Simulation summary

ordered WS1.5Se0.5 in P3m1, (0001) in-plane biaxial strain of -2.4%; GFN1-xTB (tight binding); energy relative to the unstrained structure: 15.21 meV/atom; mean in-plane normal stress in the tension-positive convention: -6.081 GPa
GeSi2 in I-4m2, -1% uniaxial strain along [001]; Tersoff (force field); energy relative to the unstrained structure: 0.663 meV/atom; tension-positive uniaxial stress: -1.013 GPa
monoclinic gallium oxide, +4.5% biaxial strain in (001), no Poisson relaxation; DFT (PBEsol); energy relative to the unstrained structure: 45.87 meV/atom; mean in-plane normal stress in the tension-positive convention: 15.23 GPa
CdZnTe2 in Cm, +3% biaxial strain in the (001) plane; r2SCAN meta-GGA (remark: doubtful); energy relative to the unstrained structure: 10.56 meV/atom
willemite-II silicon nitride, (111) in-plane biaxial strain of -0.5%; SevenNet-l3i5+D3(BJ) (machine-learned potential); energy relative to the unstrained structure: 0.933 meV/atom; mean in-plane normal stress in the tension-positive convention: -3.141 GPa
GaAlPSb in Pmm2, -2% biaxial strain in the (010) plane; PET-OMat-S+D3(BJ) (machine-learned potential); energy relative to the unstrained structure: 8.573 meV/atom; mean in-plane normal stress in the tension-positive convention: -2.785 GPa
layered hexagonal AlN in P63/mmc, +1.5% biaxial strain in the (10-10) plane; DFT (PBE); energy relative to the unstrained structure: 4.153 meV/atom; mean in-plane normal stress in the tension-positive convention: 4.398 GPa
m-zirconia, +2.4% strain along [100], no Poisson relaxation; rigid-ion Morse (force field); energy relative to the unstrained structure: 7.935 meV/atom; tension-positive uniaxial stress: 9.017 GPa